compound; symmetry; functional; result
MoSi₂O₇; Cccm; r²SCAN+U; mean atomic volume 16.1 Å³/atom
YICl₂; Cmcm; DFT-HSE06; calculated band-gap energy 3.46 eV
Ir3CuBe4; Im-3m; DFT-r2SCAN; "volumetric mass density 13.31 g/cc; E_compound − E_competing phases 18 meV per atom; atomization energy per atom 5.58 eV atom⁻¹; electronic DOS g(E_F) 0.37 per eV per atom"
CoRuSbTe₃; P2₁; r²SCAN+rVV10; calculated min. direct gap 0.39 eV